compound & space group & system & theory & remark & result \\
\hline
Pt$_4$SSe$_7$ & P3m1 & neutral Li$_{\mathrm{i}}$ center, 36 atoms per supercell & vdW-DF-C09 & - & density of states within about 0.4 eV of the Fermi energy 0.297 states/eV per atom \\
Zn$_2$La$_{13}$ & P$\bar{1}$ & - & BLYP & - & density of states within about 0.4 eV of the Fermi energy 1.472 states/eV per atom \\
CrPt6In & P4/mmm & Cu substituting for Cr, 1 in 4 & HSEsol & - & density of states within about 0.4 eV of the Fermi energy 0.601 states/eV per atom; spin polarization near E$_F$ 9.90 %; highest spin moment of any atom 3.337 Bohr magnetons \\
FePt4Zn & P4/mmm & (101) surface, 10.6 Å film & DFT-r2SCAN & - & net spin moment 0.67 μ_B/atom \\
CaLa2Ru & C2/m & (100) surface, 18.8 Å film & r²SCAN+SOC & doubtful: it includes the strain energy of another functional's geometry & surface energy γ 0.44 J/m² \\
SnAg$_3$Ba & I4mm & - & rev-vdW-DF2 & - & density of states within about 0.4 eV of the Fermi energy 0.443 states/eV per atom \\
NiThSi & I4$_1$md & - & DFT-HSE06 & - & density of states within about 0.2 eV of the Fermi energy 0.595 states/eV per atom \\
Cd$_3$Mg$_3$S$_5$Se & Pm & neutral V$_{\mathrm{Cd}}$ center (next to 3 S and 1 Se), 24 atoms per supercell & PBEsol+D3(BJ) & doubtful: the moment doesn't fit the electron count, so bands are partly filled on this k-mesh & total spin moment per cell 0.889 Bohr magnetons; highest spin moment of any atom 0.163 Bohr magnetons \\